| formula | system | method | remark | E<sub>vac</sub> − E<sub>CBM</sub> [eV] |
|---|---|---|---|---|
| CoCrCl<sub>6</sub> | 2D form, +2% uniaxial strain along a shortest lattice vector | LDA | - | 5.48 |
| BiGe<sub>2</sub>SbS<sub>5</sub> | 2D form | HSEsol | doubtful | 4.93 |
| NaSbBr<sub>4</sub> | 2D form | LDA | - | 4.97 |
| CdSn<sub>5</sub>O<sub>6</sub> | 2D form | PBE0@PBE | doubtful | 2.71 |
| Hg<sub>3</sub>AsSe<sub>4</sub>I | 2D form | HSE06@PBE | doubtful | 3.50 |
| W<sub>2</sub>SeTe<sub>3</sub> | 2D form | LDA | doubtful | 4.04 |
| WSe2 | sheet | HSEsol | - | 3.35 |
| HgGeS<sub>2</sub> | 2D form, on the lattice of HgGeSe2 | PBE | doubtful | 5.40 |
| WS<sub>2</sub> (tungsten(IV) sulfide) | 2D form, -0.75% biaxial strain in its plane | r2SCAN | - | 3.88 |
| InSb<sub>3</sub>Te<sub>6</sub> | 2D form | HSE06@PBE | doubtful | 4.47 |
| AsSbSTe<sub>2</sub> | 2D form, +1.6% biaxial strain in its plane | RPBE | doubtful | 4.89 |
| YSnSbS<sub>4</sub> | 2D form, on the lattice of ScSnSbS4 | HSEsol | doubtful | 4.32 |